Calculated properties

| Compound | System | Theory | Remark | Result |
|---|---|---|---|---|
| amorphous oxide of In and Ga in the atomic ratio 1:2 | Ga atom (with a share of the trapped electrons; neighbours O at 1.86, 1.93 and 2.01 Å; nearest metal Ga at 2.59 Å; 2.78 Å from the defect) at interstitial H (charge -1; as a hydroxyl; nearest metals Ga at 2.5 Å, In at 2.7 Å, Ga at 2.8 Å, Ga at 3.0 Å and In at 3.1 Å) | r²SCAN | a learned potential made the glass; metals trap two of the electrons, and in HSE06 such forms are almost never as stable as charge +1 | change in atomic-sphere s occupancy Δn_s (same atom, with the defect minus without) 0.15 |
| atomic O on acac-precovered Ru(10-15) (1.8 acac/nm²) | 1.69 nm² cell, acac: acetylacetonate | rev-vdW-DF2 | - | shortest O-Ru distance (adsorbate O, surface Ru) 1.89 Å |
| indium monophosphide | Cu_{In} center, total spin moment of 2 μB in the 0 charge state and 1 μB in the -1 charge state | DD-r2SCAN + one-dimensional multiphonon theory with HSE06 coupling | from an extrapolated curve; such values missed their lab check badly, and real capture can be far faster | direct multiphonon hole capture cross-section at 300 K, charge state -1 1.8e-15 cm² |
| amorphous oxide of In and Zn in the atomic ratio 2:1 | O atom (bonded to 3 In; 1.83 Å from the defect) at an O vacancy holding two H (charge +2; as one H on metal and a hydroxyl; the missing O was bonded to 4 In; nearest metals In at 1.9 Å, In at 2.0 Å, In at 2.4 Å, In at 2.6 Å and In at 3.3 Å) | r²SCAN | not checked against measurements; a learned potential made the glass; includes a lasting rearrangement of the glass; without the cell's charged background, about 0.2 eV higher per unit of positive charge; with the core hole its sign may differ | initial-state oxygen 1s core-electron binding energy minus its mean value in the film without defects 0.34 eV; initial-state oxygen 1s core-electron binding energy minus that of the same atom without the defect 0.25 eV |